Simulation summary

diamond cubic Si in Fd-3m, Ge on Si's site next to a vacancy of Si, charge -1, spin 3/2, about C3v symmetry, nucleus: Si with 4 Si at 2.36 to 2.37 Å, 3.94 Å from the atom with the most spin, mean of 3 alike by DD-PBE0 on HSE06 geometries (remark: the ground state is unsure; the isotropic part lacks core polarization) => isotropic ²⁹Si hyperfine coupling a -8.26 MHz, axial ²⁹Si hyperfine coupling b (A∥ = a + 2b) -1.42 MHz
4H-SiC, nitrogen in an interstitial position (N_i), 4H polytype, charge 0, spin 1/2, about Cs symmetry, nucleus: Si with 4 C at 1.79 to 1.88 Å, 1.79 Å from the atom with the most spin, mean of 2 alike by PBEsol on HSE06 geometries (remark: the isotropic part lacks core polarization) => isotropic ²⁹Si hyperfine coupling a 26.0 MHz, axial ²⁹Si hyperfine coupling b (A∥ = a + 2b) 0.58 MHz
β-Si3N4, nitrogen self-interstitial (N_i), charge +2, spin 1/2, about Cs symmetry, nucleus: Si with 4 N at 1.67 to 1.94 Å, 2.68 Å from the atom with the most spin by r²SCAN on HSE06 geometries (remark: the isotropic part lacks core polarization) => isotropic ²⁹Si hyperfine coupling a -46.2 MHz, axial ²⁹Si hyperfine coupling b (A∥ = a + 2b) -7.29 MHz
α-quartz SiO2 in P3221, vacancy of O next to a vacancy of Si, charge +1, spin 1/2, about C1 symmetry, nucleus: Si with 4 O at 1.60 to 1.64 Å, 4.33 Å from the atom with the most spin by PBEsol on HSE06 geometries (remark: this charge is never the stable one; the isotropic part lacks core polarization) => isotropic ²⁹Si hyperfine coupling a 1.99 MHz, axial ²⁹Si hyperfine coupling b (A∥ = a + 2b) -0.28 MHz